We ran hybrid DFT (HSE06) on a neutral vanadium antisite on the chromium site in VCr4Al (#216) (supercell size: 24 atoms) and found that its density of states within about 0.4 eV of the Fermi level is 0.362 states/eV per atom.
We ran HSE06+D3(BJ) on a 2D slab of ZrSeTe (#186) (3-layer stack) and found that its calculated smallest direct gap is 0.932 eV.
We ran DFT (r2SCAN) on NbW2Mo (#216) and found that its formation energy is -0.1 eV per atom.
We ran DFT (r2SCAN) on Al3Ga3S6TeSe2 (#8) and found that its formation energy is -0.9 eV per atom.